Simulation summary

Q: What does HSE06 give for the (11-20) face of Mn2IrN in P-6m2 (6.6 Å slab)?
A: The near-Fermi-level density of states (DOS, window half-width ≈ 0.2 eV) is 0.329 states/eV per atom, the electron spin polarization in an energy window around EF is 27.90 % and the largest local magnetic moment (spin contribution) is 3.797 Bohr magnetons.

Q: What does LDA give for a freestanding sheet of ZrReSe4 in C2/m (1-layer slab) (remark: doubtful: the cells may differ in a second way, such as a distortion that only some of them made, so their differences needn't come from the stated change)?
A: The near-Fermi-level density of states (DOS, window half-width ≈ 0.2 eV) is 0.509 states/eV per atom.

Task: estimate the PBEsol result for the (100) face of Ti2TaMo6 in C2/m (7.7 Å slab).
Answer: near-Fermi-level density of states (DOS, window half-width ≈ 0.2 eV) 1.113 states/eV per atom

Q: What does SG4 give for the (110) face of Ta5W4Pt in P4/mmm (6.9 Å slab)?
A: The near-Fermi-level density of states (DOS, window half-width ≈ 0.2 eV) is 0.954 states/eV per atom.

Task: estimate the r2SCAN result for the (11-20) face of 3R-CaGe2 (9.9 Å slab).
Answer: near-Fermi-level density of states (DOS, window half-width ≈ 0.2 eV) 0.522 states/eV per atom

Q: What does r2SCAN+SOC give for Hf2RuZn in P4/mmm?
A: The near-Fermi-level density of states (DOS, window half-width ≈ 0.2 eV) is 0.322 states/eV per atom.

Task: estimate the PBEsol result for the (010) face of Sc3TaNb2C6 in C2/m (9.5 Å slab).
Answer: near-Fermi-level density of states (DOS, window half-width ≈ 0.2 eV) 0.302 states/eV per atom

Task: estimate the r2SCAN result for a film with its surfaces parallel to the (10-11) planes of Au3SnBi3 (roughly 14 angstroms thick, using the ordered phase's crystallographic axes, outermost bismuth atoms replaced by lead).
Answer: near-Fermi-level density of states (DOS, window half-width ≈ 0.2 eV) 0.340 states/eV per atom